fluorinated monoclinic ZrO2(-111), with 18.0 F per nm², etch step *ZrF5 + *O + HF(g) + HF(g) → *ZrF5-F + *O-H + HF(g) (HF splitting its H-F bond over ZrF5 and O, with a second HF as the proton's relay), periodic slab with a lateral area of 1.33 nm² | rev-vdW-DF2//r²SCAN+rVV10 (remark: not checked against measurements; a higher saddle may lie on the way; other bonds change too; the barrier may be largely the molecule's release from another site; the product isn't quite the equation's; the saddle covers only a later part of the step; the saddle covers only part of the step; the surface is metastable, as it has a lower form) | transition-state energy relative to the adsorbed products 0.72 eV
Si(111), with one H on each top Si atom, etch step (*Si)3Si• + SF4(g) → (*Si)3SiF + SF3(g) (the dangling bond taking F from SF4), 1.15 nm² cell | HSE06-D3(BJ)//r²SCAN+rVV10 with a CCSD(T) cluster correction (remark: this method missed its lab check on barriers; its electronic state is in doubt; semilocal DFT tends to lower or remove radicals' barriers) | transition-state energy relative to the adsorbed products 2.28 eV
aminated monoclinic HfO2(001), with 3.8 bridging NH2 and 3.8 bridging OH per nm², etch step *Hf + *OH + HBr(g) → *Hf-Br + H2O(g) (HBr turning OH into H2O), 1.06 nm² cell | RPBE//r²SCAN+rVV10 (remark: not checked against measurements; a lower path may exist; other bonds change too; the surface is metastable, as it has a lower form) | ETS − E_products(ads) 1.01 eV | highest overall barrier between any state and a later state, with the desorption step counted 1.14 eV
a-SiO2 (4.1 Si-CH3/nm²), etch step (*O)3Si(CH3) + HF(g) + NH3(g) → (*O)3SiF + CH4(g) + NH3(g) (HF replacing CH3, with NH3 as the proton's relay), Si center with bond distances of 1.61, 1.64 and 1.66 Å to O and 1.84 Å to C before reaction, 1.84 Å bond cleaved, 1.45 nm² simulation cell | HSE06-D3(BJ)//r²SCAN+rVV10 with a CCSD(T) cluster correction (remark: r2SCAN+rVV10 missed its lab check on barriers; a higher saddle may lie on the way; may include the release of crowding strain; one patch of a glass that a learned potential made; one site of one small amorphous model; the saddle covers only a later part of the step; the saddle covers only part of the step) | transition-state energy relative to the adsorbed products 2.89 eV
a Si dangling bond (backed by three Si) near the interface of HfO2/SiO2 on Si(001), 0.6 Å into the Si from interface 4, the lower (001) face of Si against SiO2, total charge 0, reaction: Si-H + H2O → Si-OH + H2 | RPBE (remark: one path at one site in one model; an end point may not be fully relaxed; the products have a lower arrangement; not checked against measurements) | reverse barrier 1.55 eV
Si0.75Ge0.25 (001) 2x1, clean, fully strained to Si, in-plane strain −1.0%, reaction BH3(g) → BH2* + H* (dissociative adsorption; BH2 goes to the Ge atom and H to the Si atom) at the two atoms of one dimer (bare Si and bare Ge), 2.36 nm² slab cell | rev-vdW-DF2//r²SCAN+rVV10 (remark: r2SCAN+rVV10 missed its lab check on barriers; one random arrangement of the alloy; other bonds change too) | reverse barrier 0.16 eV
Si(001)-(2×1) with all other surface sites capped by H, reaction Si2H6(g) → SiH3* + SiH3* (dissociative adsorption; SiH3 goes to the P atom and SiH3 to the Si atom) at the two atoms of one dimer (bare Si and bare P), 2.36 nm² slab cell | HSE06-D3(BJ)//r²SCAN+rVV10 (remark: r2SCAN+rVV10 missed its lab check on barriers; its electronic state is in doubt) | reverse barrier 1.12 eV
Si4O5N2 on Si(001), Si dangling bond (backed by three Si, a model of the Pb1 centre) near the interface, 1.0 Å into the Si from interface 2, total charge -1, reaction: Si-H → bare Si + H in a nearby bond | HSE06 (remark: one path at one site in one model; the products have a lower arrangement; a carrier stays in the bands, so the reacting atoms have another charge; this method missed its lab check) | reverse barrier 0.36 eV | ΔE = E_final − E_initial 2.12 eV
fluorinated wurtzite ZnO(0001), with 5.6 bridging F per nm², etch step *ZnF2 + *O + HF(g) + H2O(g) → *ZnF2-F + *O-H + H2O(g) (HF splitting its H-F bond over ZnF2 and O, with H2O as the proton's relay), lateral cell area of 1.08 nm² | HSE06-D3(BJ)//r²SCAN+rVV10 (remark: not checked against measurements; a higher saddle may lie on the way; other bonds change too; the barrier may be largely the molecule's release from another site; the polar slab has an unscreened field; the product isn't quite the equation's) | ETS − E_products(ads) 1.16 eV
bare a-InGaZnO4, etch step COF2(g) → COF (on 1 Ga and 1 O) + F (on 2 Zn) (COF2 breaking its C-F bond), periodic slab with a lateral area of 1.16 nm² | r²SCAN+rVV10 (remark: not checked against measurements; a higher saddle may lie on the way; one patch of a glass that a learned potential made; the path starts from an adduct; the saddle covers only a later part of the step; the saddle covers only part of the step) | reverse barrier 0.74 eV
a regular Zn-O bond near the interface of amorphous HfO2 on amorphous InGaZn4O7, 0.2 Å into the amorphous HfO2 from interface 1, total charge 0, reaction: Zn-O + H2 → Zn-H + H-O | RPBE (remark: one path at one site in one model; an end point may not be fully relaxed; not checked against measurements) | reverse barrier 1.00 eV
unsaturated Ga bond with As_2O back-bonds near the interface of Al2O3 on cation-terminated In0.5Ga0.5As(001), 0.5 Å into the In0.5Ga0.5As from interface 2, the lower cation-terminated (001) face of In0.5Ga0.5As against Al2O3, total charge 0, reaction: Ga• + H2O → Ga-OH + H | RPBE (remark: one path at one site in one model; the released atom ends up bonded, not free; the products have a lower arrangement; not checked against measurements) | reverse barrier 0.21 eV
oxygen vacancy near the a-ZrO2/a-Al2O3 interface, 1.8 Å into the amorphous ZrO2 from interface 1, total charge +1, reaction: H in the O vacancy → the vacancy + H on a nearby anion | HSE06 (remark: one path at one site in one model; an end point may not be fully relaxed; the products have a lower arrangement; not checked against measurements) | reverse barrier 0.23 eV
an O vacancy near the interface of amorphous HfO2 on amorphous InGaZnO4, 0.1 Å into the amorphous InGaZnO4 from interface 2, total charge 0, reaction: the O vacancy + H2 → 2 H on its cations | r²SCAN+rVV10 (remark: one path at one site in one model; not checked against measurements) | reverse barrier 0.39 eV
Ge(001)-(2×1) with all other surface sites capped by Cl, reaction Si3H8(g) → Si2H5* + SiH3* (dissociative adsorption) at the two atoms of one dimer (bare Ge and bare Ge), 2.56 nm² slab cell | HSE06-D3(BJ)//r²SCAN+rVV10 with a ωB97M-V cluster correction (remark: r2SCAN+rVV10 missed its lab check on barriers; one fragment hasn't reached its own site; other bonds change too) | reverse barrier 0.19 eV
near-interface V_O for SiO2 on the polar c-plane faces of 4H-SiC, 0.4 Å into the amorphous SiO2 from interface 2, the C face, (000-1), of 4H-SiC against SiO2, total charge +1, reaction: among the atoms of Si-H-C, a step that breaks C-H and forms C-Si and O-H | HISS (remark: one path at one site in one model; a more direct path may be much lower; the products have a lower arrangement; not checked against measurements) | reverse barrier 0.49 eV
β-Si3N4(0001) passivated by 6.0 NH2 and 6.0 NH per nm², etch step (*N)2SiF2 + NH3(g) → (*N)SiF2(NH2) + *NH (NH3 breaking the Si-N back bond; once the site has reacted with 1 HF; the site also has a dative bond to *NH2), lateral cell area of 1.50 nm² | ωB97M-V//r²SCAN+rVV10 with a CCSD(T) cluster correction (remark: r2SCAN+rVV10 missed its lab check on barriers; other bonds change too) | reverse barrier 1.79 eV
a Si dangling bond (backed by one Ge, one O and one Si) near the interface of HfO2/SiO2 on Si0.75Ge0.25(001) strained to Si, 0.6 Å into the Si0.75Ge0.25 from interface 1, the upper (001) face of Si0.75Ge0.25 against SiO2, total charge 0, reaction: Si-H + NH3 → Si-NH2 + H2 | HISS (remark: one path at one site in one model; an end point may not be fully relaxed; more than one step, with one saddle converged; the path dips below its end; the products have a lower arrangement; not checked against measurements) | reverse barrier 1.17 eV
amorphous Si2N2O with 1.7 NH2, 3.4 OH and 3.4 NH per nm², etch step (*O)SiF3 + HF(g) → *OH + SiF4(g) (HF breaking the last Si-O back bond; once the site has reacted with 2 HF; the site also has a dative bond to *NH2), at the Si that starts bonded to F at 1.64, F at 1.64, F at 1.67, N at 1.75 and O at 1.77 Å, whose 1.77 Å bond breaks, 1.18 nm² cell | HSE06-D3(BJ)//r²SCAN+rVV10 (remark: r2SCAN+rVV10 missed its lab check on barriers; a higher saddle may lie on the way; its edge-sharing tetrahedra may be unusually reactive; one patch of a glass that a learned potential made; one site of one small amorphous model; other bonds change too; the reference surface relaxed to a lower form; the saddle covers only a later part of the step; the saddle covers only part of the step; the surface is metastable, as it has a lower form) | transition-state energy relative to the adsorbed products 1.72 eV
oxygen vacancy near the a-HfO2/a-In2O3 interface, 1.6 Å into the amorphous In2O3 from interface 2, total charge 0, reaction: the O vacancy + H2 → 2 H on its cations | r²SCAN+rVV10 (remark: one path at one site in one model; may include a change elsewhere in the stack; not checked against measurements) | reverse barrier 0.78 eV
Ge dangling bond bonded to two Si atoms and one Ge atom near the interface between SiO2 and fully relaxed Si0.75Ge0.25(001), 0.9 Å into the Si0.75Ge0.25 from interface 1, total charge +1, reaction: Ge-H + H on an anion → bare Ge + H2 | HSE06 (remark: one path at one site in one model; this method missed its lab check) | reverse barrier 0.44 eV
hydroxylated rutile SnO2(110) with 4.7 terminal OH and 4.7 μ-OH per nm², reaction O-H* + Sn(NMe2)4 → O-Sn(NMe2)3* + HNMe2 (first ligand exchange), 1.29 nm² slab cell | r²SCAN+rVV10 (remark: this method missed its lab check on barriers; a barrierless path may exist; other bonds change too; sensitive to the slab's thickness) | barrier for the back reaction of the adsorbed products 0.88 eV | energetic span δE, max(Ej − Ei) with state j after state i, desorption included 0.83 eV
2×1-reconstructed Si0.5Ge0.5(100) surface, one F per dimer atom, etch step F(g) → F (on its neighbour Ge), with none of the surface's bonds parted (the first reaction of F• near the Ge-Ge back bond of (*Ge)GeF3; once the site has reacted with 2 F2), lateral cell area of 1.22 nm² | r²SCAN+rVV10 (remark: this method missed its lab check on barriers; a barrierless path may exist; a lower path may exist; another bond may react more easily; its electronic state is in doubt; one random arrangement of the alloy; semilocal DFT tends to lower or remove radicals' barriers; the etchant has already bound at the start; the product is barely a minimum; the saddle covers only part of the step; the saddle may be that of another motion) | reverse barrier 0.02 eV
an O vacancy near the interface of amorphous Al2O3 on amorphous InGaZnO4, 2.5 Å into the amorphous InGaZnO4 from interface 2, total charge +2, reaction: H in the O vacancy + H on a nearby anion → the vacancy + H2 | HISS (remark: one path at one site in one model; an end point may not be fully relaxed; not checked against measurements) | reverse barrier 0.65 eV